{"formula": "SrCuAs2O7", "sg": "P21/c", "case": "neutral As vacancy, site 4e at 0.33 0.19 0.01, As-rich", "xc": "r²SCAN", "unrelaxed formation energy [eV]": 12.04, "change of net moment [μB]": 1}
{"formula": "Hf5Ge3", "sg": "P63/mcm", "case": "neutral vacancy on the Ge sublattice, Ge-rich limit", "xc": "r²SCAN", "unrelaxed formation energy [eV]": 4.27}
{"formula": "SrGaGe", "sg": "P63/mmc", "case": "neutral Ga vacancy, Ga-rich", "xc": "r²SCAN", "unrelaxed formation energy [eV]": 1.35}
{"formula": "Ba4La2Cu6O13", "sg": "Fmmm", "case": "neutral vacancy on the La sublattice, La-rich limit", "xc": "r²SCAN", "unrelaxed formation energy [eV]": 13.18}